Calculated properties

We ran PBEsol on the perovskite modification of PbTiO3 ((001) film, -2% epitaxial strain, P4mm structure, pseudocubic cell with a ≤ b) (remark: not checked against measurements; the cell is polar, so this may be a frozen ferroelectric's response) and found that its ionic polarisation (point-charge model, formal valences) is 54.2 μC/cm².

When an O atom (bonded to 1 In and 2 Ga; 2.81 Å from the defect) at interstitial H (charge -1; as H on metal; nearest metals Zn at 1.6 Å, Zn at 1.7 Å, Zn at 2.9 Å, Ga at 3.2 Å and In at 3.5 Å) in a-InGaZnO (In:Ga:Zn = 1:1:4) is calculated with r²SCAN (remark: such values missed their lab check; a learned potential made the glass; usually not the lowest form at this charge; includes a lasting rearrangement of the glass), the NQCC C_Q for ¹⁷O is 4.83 MHz and the asymmetry parameter η of the electric field gradient tensor is 0.62.

We ran r2SCAN+rVV10 on single Mg atom on suspended h-BN monolayer containing one Stone-Wales (5-7-7-5) defect (adsorption minimum, atom coming from beneath the sheet) (remark: the atom heals the defect) and found that its net Bader charge of Mg is 0.20 e, its local magnetic moment on the Mg atom from Hirshfeld partitioning is 0.00 μ_B, its net magnetic moment (spin) is 0 μ_B and its d_min(Mg–B) is 2.98 Å.

We ran PBEsol on the band of the Si-O stretch of OH bonded to Si (mixed with the motion of the slab's own bonds; the 3rd highest in wavenumber of 3 such; one mode per cell) at the reacting site after the step O-H* + Si(nPr)(OMe)3 → O-Si(nPr)(OMe)2* + MeOH on (101) surface of α-cristobalite SiO2 with 4.9 Q³ silanols/nm² (A_cell = 1.6 nm²) (remark: not checked against measurements; the product may have lower forms; rough, from few k-points) and found that its in-plane IR intensity per cell (x + y) is 130 km/mol.

We ran rev-vdW-DF2//r2SCAN+rVV10 on the reaction Hf(OtBu)4 → Hf(OtBu)3* + OtBu* (Hf(OtBu)4 = tetrakis(tert-butoxo)hafnium) at a full inhibitor layer of butanethiol (bound by BuSH → C4H9S* + ½ H2; 6.1 per nm²) on bare Cu(111) surface (slab cell with a surface area of 1.48 nm²) (remark: not checked against measurements; a product has no bond to the surface, and might desorb; a surface atom is drawn up, over an unknown barrier; includes a rearrangement of the surface; the inhibitors move aside, over an unknown barrier) and found that its reaction energy before product desorption, relative to the separated reactants is 1.82 eV.

We ran r2SCAN+rVV10//rev-vdW-DF2 on the reaction Ir(acac)2* → Ir(CH3C(O)CHC(CH2)O)(acac)* + H* on Al/Ir-terminated IrAl(110) (acac: acetylacetonate) (remark: the same calculation in rev-vdW-DF2 missed its lab check) and found that its activation energy from the adsorbed reactant is 0.43 eV.

When CuBe2 [Fd-3m] is calculated with r²SCAN, the a is 5.9614 Å. As measured, it has a = 5.95 Å (Cu2Mg type (C15)).

When ruthenium monosilicide (RuSi) [Pm-3m] is calculated with RPBE on rescaled r2SCAN geometries (remark: not checked against measurements), the area-normalized bulk ballistic conductance G_bal/A along [010] at room temperature is 0.444 ×10¹⁵ S/m².

We ran HISS on substitutional Cl at the O site in a-InGaZnO with In:Ga:Zn = 3:1:1 (O site originally coordinated by Zn (2.07 Å) and three In (2.12, 2.16 and 2.22 Å)) (remark: a learned potential made the glass; not checked against measurements; one site in one model) and found that its energy of reaction of ½Cl2 with the oxygen vacancy of charge 0 to give a filled site of charge +1 (Fermi level at the bottom of the conduction band, negative if energetically favourable) is -1.83 eV and its energy of reaction of ½Cl2 with the oxygen vacancy of charge +2 to give a filled site of charge +1 (Fermi level at the bottom of the conduction band, negative if energetically favourable) is -2.46 eV.

When the gas-phase reaction Rh(hfac)(CO)2 → Rh(CO)2 + hfac (hfac: hexafluoroacetylacetonate) is calculated with optB88-vdW//PBE0-D3(BJ) (remark: not checked against measurements), the ΔHr(T = 298 K) is 429.5 kJ mol⁻¹.

We ran r2SCAN + harmonic transition-state theory on an O vacancy near the Al2O3/cation-terminated In0.5Ga0.5As(001) interface (0.1 Å into the In0.5Ga0.5As from interface 1, the upper cation-terminated (001) face of In0.5Ga0.5As against Al2O3, total charge 0, reaction: the O vacancy + H2 → 2 H on its cations) (remark: one path at one site in one model; an end point may not be fully relaxed; only H's modes are counted; no tunnelling; not checked against measurements) and found that its forward-rate isotope ratio, H over D, at T = 125 °C is 3.0 and its forward-rate isotope ratio, H over D, at T = 400 °C is 2.4.

When the sublimation 1/2 Ga2(C3H7S)6(s) → GaC9H21S3(g) (C3H7S has SMILES CC(C)[S-]) (molecular crystal, space group P-1, 1 formula unit per primitive cell, hypothetical packing copied from the Al analogue, an ordered model of a disordered crystal) is calculated with PBE0-D4//rev-vdW-DF2 (remark: the same calculation in rev-vdW-DF2 missed its lab check on differences between like compounds), the sublimation energy at 0 K without ZPE is 142.5 kJ mol⁻¹ and the ΔH_sub(298 K) estimated as ΔE_static − 2RT is 137.5 kJ mol⁻¹.

When a short-circuited capacitor of tetragonal P4mm PbTiO3(001) with Ni-terminated NiAl(001) electrodes (17-cation-layer film, TiO2 termination, CsCl-structured NiAl strained to the film lattice, abrupt monodomain model) is calculated with HSE06 band edges on the r2SCAN+rVV10 line-up (remark: this method missed its lab check; carriers spilled into the film in r2SCAN+rVV10, so barriers and fields reflect a pinned band edge, not the interface), the n-type Schottky barrier with polarisation pointing away from the interface is 1.16 eV, the Φn (P pointing toward the interface) is 0.03 eV, the φBp at the interface where P points from the electrode into the film is 1.72 eV and the depth of the valence-band maximum below the electrode Fermi level (P toward the interface) is 2.85 eV.

When molybdenum cluster (n = 5) on a bare TaN(100) substrate in the distorted cubic phase is calculated with PBEsol (remark: a soft, vacancy-free slab, unlike the real crystal; the same calculation in r2SCAN+rVV10 missed its lab check; reactions weren't searched for, so a lower one may exist), the energy of a surface-bond-breaking form relative to the ground-state intact form is -0.32 eV.

We ran ωB97M-V/C-PCM//B3LYP-D4 on Zr–N bond cleavage in Zr(OH)3-NH2 (a cluster model of the oxidized zirconium nitride surface) by F⁻ in aqueous solution (3 additional explicit H₂O, etchant at 1 mol L⁻¹, path starting with binding of the new group at the metal center) (remark: this method missed its lab check; includes the metal's uptake of water; the metal may hold too few waters) and found that its ΔG of the reactant complex vs. separated reactants (25 °C) is -118.7 kJ mol⁻¹, its relative Gibbs energy of TS1 (Zr-F formation, 25 °C, separated reactants taken as zero) is -70.3 kJ mol⁻¹, its ΔG(separated reactants → intermediate) at 25 °C, with the bond still intact and a new ligand other than water on the metal is -154.7 kJ mol⁻¹, its ΔG(isolated reactants → transition state 2) for cleavage of the Zr–N bond at 25 °C is -107.9 kJ mol⁻¹ and its Gibbs energy ΔG of the post-reactive complex relative to the reactants at infinite separation (25 °C) is -141.5 kJ mol⁻¹.

We ran r2SCAN+rVV10 on the etch step (*Si)3CH + HF(g) → (*Si)2CH2 + *SiF (HF breaking the C-Si back bond) on hydrogen-terminated 4H-SiC(000-1) with one C-H bond per top-layer C atom (0.98 nm² slab model) (remark: on the hexagonally stacked one of this polytype's two terraces) and found that its zero-point contribution to the adsorption energy of the reactant is 0.04 eV.

We ran harmonic transition-state theory on RPBE//rev-vdW-DF2 on the reaction SiClN(C(CH3)(NCH3))(CH3)* → Me-amd* + SiCl* on Ni-terminated δ-Ni2Si(100) (axes b < a < c) (Me-amd: N,N'-dimethylacetamidinate) and found that its log10 kf(200 °C) in s⁻¹ is 6.2, its log10 kf(300 °C) in s⁻¹ is 7.3, its log10 kf(400 °C) in s⁻¹ is 8.0 and its log10 kb (s⁻¹ per site, unit coverages) at 300 °C is 7.9.

When MoO2(NH3)Cl adsorbed on Mo/N-terminated β-Mo2N(001) is calculated with rev-vdW-DF2 (remark: some starts fell apart, so it may be short-lived), the longest Mo–O bond in the adsorbed species is 1.86 Å.

When H⁺ dissociation from aqueous [MoO2(O2)(OH)]⁻ to form [MoO3(O2)]²⁻ (ligand, in any protonation state: peroxide) is calculated with r2SCAN-D4/SMD//B3LYP-D4 with no outer waters and a literature proton hydration energy (remark: the same calculation in ωB97M-V/SMD missed its lab check; the method's mean absolute error on like measurements is 4.0 log units), the negative base-10 logarithm of the acid dissociation constant at 25 °C is 11.8.

We ran transition-state theory with Eckart tunneling on ωB97M-V//ωB97X-D3(BJ) on the gas-phase abstraction IrCl3 + CH3 → IrCl2 + CH3Cl (remark: not checked against measurements; overstated, as the saddle lies below the reactants; strong spin-orbit coupling is left out) and found that its base-10 logarithm of the limiting high-pressure rate constant k∞ in cm³ molecule⁻¹ s⁻¹ at 100 °C is -13.6, its base-10 logarithm of the limiting high-pressure rate constant k∞ in cm³ molecule⁻¹ s⁻¹ at 200 °C is -13.6, its base-10 logarithm of the limiting high-pressure rate constant k∞ in cm³ molecule⁻¹ s⁻¹ at 300 °C is -13.6 and its base-10 logarithm of the limiting high-pressure rate constant k∞ in cm³ molecule⁻¹ s⁻¹ at 400 °C is -13.6.

We ran r2SCAN+rVV10 on one Au atom on a free-standing trigonal-prismatic (1H) MoS2 monolayer lacking one S atom in the upper face and the S atom directly beneath it (remark: this method missed its lab check) and found that its E_ads at the most favorable site, referenced to the isolated atom, positive for binding is 3.13 eV, its transition-state energy for penetration relative to the free atom is 0.22 eV, its energy change on moving one Au atom from the bulk to its most stable site is 0.69 eV, its transition-state energy for passing through the sheet, relative to bulk Au is 4.04 eV, its energy at the most stable site relative to an adatom on the pristine sheet is -2.09 eV and its energy at the through-sheet saddle point with respect to an adatom on the defect-free sheet is 1.26 eV.

We ran PBEsol on a supported Ni_4 cluster on bare m-HfO2(-111) (adsorbed without reacting with the surface) (remark: the same calculation in r2SCAN+rVV10 missed its lab check) and found that its energy of the heaped or upright form less the flat-lying form is -0.28 eV.

When a cobalt-vacancy complex (Co(Ir)–v(Ir)) in fcc iridium [Fm-3m] (minimum-energy geometry along the jump path) is calculated with PBEsol (remark: this method missed its lab check), the relaxation volume is -8.2 Å^3.

When the reaction Br* + H* → HBr(g) (recombinative desorption) at the two atoms of one dimer (Ge-Br and Ge-H) on otherwise H-terminated Si(001)-(2×1) (lateral cell area of 2.36 nm²) is calculated with rev-vdW-DF2//r2SCAN+rVV10 (remark: r2SCAN+rVV10 missed its lab check on barriers; the saddle may be that of another motion), the reaction barrier is 1.74 eV, the Eb,rev referenced to the adsorbed products is 0.06 eV and the effective energy barrier including the desorption step (largest climb from any state to any later state) is 2.07 eV.